First-principles data

[PET-OMat-S (machine-learned potential)] SrCaMn2Bi4 (P4mm), +1.2% uniaxial strain along [100] (remark: not the ground state): average volume per atom = 29.2 Å³/atom
[PET-OMat-S (machine-learned potential)] trigonal Zr3CN2 (P-3m1), biaxially strained by +1.5% in the (11-20) plane: average volume per atom = 12.7 Å³/atom